First-principles data

formula; space group; system; functional; remark; result
NaSrGeNbO6; #146; -; r2SCAN meta-GGA; -; "density ρ 5.39 g/cm3; energy relative to competing phases 25 meV atom⁻¹; cohesion energy 5.63 eV/atom"
Zr3GeO8(112) surface; #121; -; r2SCAN meta-GGA; -; γ_surf 1.5 J m-2
La4Co3IO14; #1; -; r2SCAN+U; -; magnetization M 0.0 μB per atom
NbAuSn2; Ama2; -; the learned potential PET-MAD, at its own relaxed structure and not DFT's; -; "volume V after geometry optimisation with a machine-learned force field 21.19 Å^3/atom; MLIP formation energy (MLIP-relaxed structures) -0.148 eV/atom; MLIP energy above competing phases (MLIP-relaxed structures) -3 meV atom⁻¹"
Cu4AgZn4Ga; P4/m; -; a learned potential, quasi-harmonic to first order, on a structure that the potential relaxed and DFT didn't; -; "α_L (directional avg., 300 K, ML potential) 20.7 ppm/K; Grüneisen parameter γ at 300 K (MLIP) 2.41; thermal pressure coefficient at 300 K from a machine-learning potential 7.15 MPa/K; linear thermal expansion coefficient along the a axis at 300 K from a machine-learning potential 14.0 ppm/K; linear thermal expansion coefficient along the b axis at 300 K from a machine-learned potential 14.0 ppm/K; axial thermal expansivity (1/c)(dc/dT) at 300 K from an ML potential 34.0 ppm/K"
Zr2Ir3Pt3(111) surface; #47; -; r2SCAN meta-GGA; -; γ_surf 2.6 J m-2
Ba3Ti4O9; C2; -; r2SCAN+U; -; bulk modulus K 132 GPa
Na4LiMnOF5; #160; -; r2SCAN+U; -; "modulus of elasticity in shear 23 GPa; Young's modulus (Y) 62 GPa"
CaNiO2; #166; -; r2SCAN+U; -; V/N 11 Å^3/atom
Mn2CoPd; #225; -; r2SCAN meta-GGA; -; V/N 13 Å^3/atom
spinel CuV2S4; -; -; r2SCAN+rVV10; -; V/N 17 Å^3/atom
Ge6AsTe6Br3; R3m; (0001) surface; r2SCAN+rVV10; may be polar; γ_surf 0.2 J m-2
Cr2CAs; P63/mmc; -; r2SCAN meta-GGA; -; magnetization M 0.0 μB per atom
Ba3Sr4Gd3Y3PtTe12; #146; -; r2SCAN meta-GGA; -; "modulus of elasticity in shear 22 GPa; Young's modulus (Y) 53 GPa"
BaSr6Ga4HfTa4O24; #1; -; r2SCAN meta-GGA; -; "density ρ 7.30 g/cm3; cohesion energy 6.26 eV/atom"
Li6O2(O2); #12; -; r2SCAN meta-GGA; -; "density ρ 2.11 g/cm3; energy relative to competing phases 17 meV atom⁻¹; cohesion energy 3.87 eV/atom"